First-principles data

With GW (G0W0 from HSE06), we obtain for AlBiSe [Pnma, orthorhombic] (remark: doubtful) a real refractive index (589 nm) of 3.670 and a k at 589 nm of 0.294.
Calculations on W5Mo7 [P2/m, monoclinic] (+2% biaxial strain in the (001) plane) with LDA (remark: doubtful) yield a real refractive index (589 nm) of 4.367 and a k at 589 nm of 3.934.
With PBEsol, we obtain for NiPt3Si8 [Pm-3m, cubic] (+2.4% biaxial strain in the (110) plane, other dimensions held) (remark: doubtful) a real refractive index (589 nm) of 3.693 and a k at 589 nm of 2.207.
With r2SCAN, we obtain for As2Ir2O7 [Fd-3m, cubic] (remark: doubtful: two programs disagree under PBEsol) a real refractive index (589 nm) of 1.802 and a k at 193 nm of 1.909.
With r2SCAN, we obtain for VZrCN [P4mm, tetragonal] a real refractive index (589 nm) of 2.643, a real refractive index (193 nm) of 1.962 and a k at 193 nm of 1.813.
Calculations on Sr2Au10AlGa [P-4m2] with PBEsol (remark: doubtful) yield a real refractive index (589 nm) of 2.348, a k at 589 nm of 3.776 and a real refractive index (193 nm) of 1.341.
With mBJ, we obtain for Sb2Te2Se [Immm, orthorhombic] (remark: doubtful) a real refractive index (589 nm) of 4.101.
With LAK, we obtain for Sn2MgO3 [Pmn21, orthorhombic] (+2% biaxial strain in the (001) plane) (remark: doubtful) a real refractive index (589 nm) of 2.931.
Calculations on InB3NP3 [Pm] (at 6 GPa) with r2SCAN (remark: doubtful) yield a real refractive index (589 nm) of 2.978 and a k at 589 nm of 1.470.
Calculations on TaNbRh6 [P4/mmm, tetragonal] with PBEsol (remark: doubtful: two programs disagree under PBEsol) yield a real refractive index (589 nm) of 4.554 and a k at 193 nm of 2.272.
Calculations on RbFeO6I [P312, trigonal] (at 5 GPa) with PBEsol yield a real refractive index (589 nm) of 2.984.
Calculations on Au3Ge [Pmmn, orthorhombic] with PBEsol (remark: doubtful) yield a real refractive index (589 nm) of 2.839.
Calculations on B2 TiIr (at 8 GPa) with PBEsol (remark: doubtful: two programs disagree under PBEsol) yield a real refractive index (589 nm) of 3.349 and a k at 193 nm of 2.406.
With r2SCAN, we obtain for PdPt3Ge8 [Pm-3m] (on the lattice of PdPt3Sn8) (remark: doubtful) a real refractive index (589 nm) of 1.872 and a real refractive index (193 nm) of 1.141.
Calculations on PdPt3Ga8 [Pm-3m, cubic] with PBEsol (remark: doubtful) yield a real refractive index (589 nm) of 1.168 and a real refractive index (193 nm) of 1.422.
Calculations on Pt4CuAl5 [P4/mmm, tetragonal] with r2SCAN (remark: doubtful: two programs disagree under PBEsol) yield a real refractive index (589 nm) of 2.067 and a real refractive index (193 nm) of 1.956.
With PBEsol, we obtain for V2WC2 [Cmc21] a real refractive index (589 nm) of 3.070 and a real refractive index (193 nm) of 2.314.
Calculations on Ca2PbBiO6 [R3] with PBEsol (remark: doubtful: two programs disagree under PBEsol) yield a real refractive index (589 nm) of 2.500 and a k at 589 nm of 0.755.
With r2SCAN, we obtain for LaSbS [Pmmn] (on the lattice of LaAsS) (remark: doubtful) a real refractive index (589 nm) of 2.351 and a k at 589 nm of 1.806.
Calculations on Ti2Co4InAl [P4/mmm, tetragonal] with r2SCAN (remark: doubtful: two programs disagree under PBEsol) yield a real refractive index (589 nm) of 4.447 and a k at 589 nm of 3.110.
With PBEsol, we obtain for LaAsS [Pnma, orthorhombic] a real refractive index (589 nm) of 3.188, a real refractive index (193 nm) of 1.889 and a k at 193 nm of 2.264.
Calculations on Rb2In2PbSn [P4mm, tetragonal] with r2SCAN+D3(BJ) yield a real refractive index (589 nm) of 3.149, a real refractive index (193 nm) of 0.419 and a k at 193 nm of 1.445.
Calculations on Au6ZnGa [Pmmm, orthorhombic] with PBEsol yield a real refractive index (589 nm) of 1.053 and a k at 193 nm of 1.745.
Calculations on Ga6As3P2Sb [Cm] (+3% uniaxial strain along [001]) with TASK (remark: doubtful) yield a real refractive index (589 nm) of 4.053 and a k at 589 nm of 0.710.